DFT results

Calculations on Cu at the Σ9 symmetric tilt boundary with GB plane (114) and tilt axis [11̄0] in bcc W (one solute atom per 0.85 nm²) with r²SCAN (remark: this method missed its lab check) yield an energy change on moving the solute from a substitutional site in bulk W to the most stable segregation site of -1.26 eV.